Calculated properties

| Crystal | Symmetry | Case | Theory | Remark | Substitution energy [eV] |
|---|---|---|---|---|---|
| A15 Nb3Al | Pm-3n | Cd substituting for Nb, 1 in 24 | r²SCAN | - | 0.31 |
| As3Se4 | - | Sb at the As position (SbAs) (site 1 of 2) in a sheet, 1 in 12 | PBEsol | - | -0.14 |
| cubic CaSiO3 perovskite | Pm-3m | Ce substituting for Ca, 1 in 8 | LDA | doubtful: it includes the strain energy of another functional's geometry | 2.72 |
| MgYCu2 | Fm-3m | Sc at the Y position (ScY), 1 in 8 | r2SCAN+SOC | doubtful: it includes the strain energy of another functional's geometry | -0.06 |
| Zr4Co7Ge6 | Im-3m | Ga substituting for Co (6-fold site), 1 in 14 | MACE-MPA-0 (machine-learned potential) | - | 1.58 |
| Hf6O | R-3 | V substituting for Hf, 1 in 24 | BLYP | doubtful: it includes the strain energy of another functional's geometry | 1.04 |
| 6R-TaSe2 | R3m | Cd substituting for Ta (site 1 of 2), 1 in 8 | LDA | doubtful: it includes the strain energy of another functional's geometry | 2.87 |
| MgLaAg2 | P63/mmc | Cd substituting for Ag, 1 in 16 | PET-OMAD-S (machine-learned potential) | - | -0.04 |